Formula; System; Theory; Remark; Potential energy (relative to the slab at rest and the projectile far away) [eV]
bare Si(100) p(2x2) slab with tilted dimers; one impact of a neutral 50 eV Ne atom, at normal incidence, aiming point 0.1 Å from the highest Si atom, line of incidence 0.10 Å from surface Si and 1.82 Å from Si at a depth of 1.4 Å, substrate at 0 K, when the force on the projectile peaks; RPBE on r2SCAN geometries; "not checked against measurements; the pseudopotentials make the closest collision's repulsion too low; one trajectory, not a mean"; 28.89